{"formula": "HfO2", "sg": "Pca21", "case": "La on Hf's site next to Ta on Hf's site, charge -1, spin 1/2, about C1 symmetry, nucleus: La with 8 O at 2.21 to 2.89 Å, part of the defect, 3.57 Å from the atom with the most spin", "xc": "HSE06", "remark": "hardly checked against measurements for such a metal; the electron may be partly the host's own; the isotropic part lacks core polarization", "¹³⁹La A-tensor principal component (smallest in magnitude) [MHz]": -7.12, "intermediate-magnitude principal value of the ¹³⁹La hyperfine tensor [MHz]": -9.88, "eigenvalue of the ¹³⁹La hyperfine interaction tensor with the largest absolute value [MHz]": -10.2}
{"formula": "fluorite CaF2", "case": "hydrogen at an interstitial site, net spin 1 μB at charge 0 and 0 μB at charge -1", "xc": "HSE06", "remark": "one charge is never the lowest (negative U); such values missed their lab check", "photoluminescence linewidth at 0 K for recombination of a conduction-band electron with the defect in charge state 0 [eV]": 0.72, "PL band width W(0 K) for hole capture by the -1 state [eV]": 0.74}
{"formula": "Mg at the bcc Mo Σ3(110) twist grain boundary", "case": "substituting on the most open Mo site, one solute atom per 0.84 nm²", "xc": "r2SCAN", "remark": "this method missed its lab check", "dopant or impurity segregation energy, bulk Mo substitutional site as zero (negative if trapped) [eV]": 0.13}
{"formula": "Mo(N(CH3)2)4 → Mo(N(CH3)2)3 + N(CH3)2 (all species adsorbed, Mo5Si3(110), Si termination)", "xc": "harmonic transition-state theory on r²SCAN+rVV10//rev-vdW-DF2", "remark": "the same calculation in rev-vdW-DF2 missed its lab check on barriers; the barrier may be far too high, as the top wasn't joined to the reactant; no saddle, as the path falls straight to the products", "log10(k1/s⁻¹), forward step, T = 200 °C": 11.4, "log10(k1/s⁻¹), forward step, T = 300 °C": 11.5, "log10(k1/s⁻¹), forward step, T = 400 °C": 11.6, "common logarithm of the rate constant of the back reaction in s⁻¹ per site, at 300 °C and unit coverages": -2.2, "log₁₀ of the surface reaction probability per collision from the gas phase at 300 °C": 0.0}
{"formula": "interstitially incorporated La in amorphous TaB2", "case": "relaxed from the largest voids, mean over sites", "xc": "r2SCAN", "remark": "not checked against measurements; a learned potential made the glass", "insertion energy relative to bulk La [eV]": 2.86}
{"formula": "bare Ir(111)", "case": "band of the Si-Cl stretch of Cl bonded to Ir and Si (mixed with the bend of IrH bonded to 9 Ir and Si; symmetric Ir-Si stretch of SiH bonded to Cl and two Ir; the lower in wavenumber of 2 such; one mode per cell) at the reacting site before the step SiH2Cl* → SiH2* + Cl* (earlier: SiH2Cl2 dissociates at its bond to Cl), 1.0 nm² cell", "xc": "rev-vdW-DF2", "remark": "one H had left the Si atom beforehand, which the equation doesn't show", "mean bond distance of the stretching bonds [angstrom]": 2.148}
{"formula": "rhombohedral Sb2Te3", "sg": "R-3m", "case": "Pb on Sb's site, with the pure elements as reservoirs", "xc": "r²SCAN+rVV10 with HSE06 band edges", "remark": "an unsure finite-size correction; not checked against measurements", "midgap formation energy [eV]": -0.74, "lowest-formation-energy charge state at midgap [e]": -1}
{"formula": "HO2⁻ attack on the Ti-N bond of Ti(OH)3-NHTi(OH)3 in water, with the O-O bond of HO2⁻ kept intact (cluster model of an oxidised Ti nitride surface)", "case": "3 further explicit waters, etchant at 1 mol/L, a path on which the metal first binds the new group", "xc": "ωB97M-V/SMD//B3LYP-D4", "remark": "this method missed its lab check; includes the metal's uptake of water; the metal may hold too few waters; forms with a further bridge, which can be much lower, were left out", "G(TS4) − G(separated reactants) for Ti-N cleavage at 25 °C [kJ mol⁻¹]": -83.3, "G_rel of the product complex (25 °C, reference: infinitely separated reactants) [kJ mol⁻¹]": -159.3}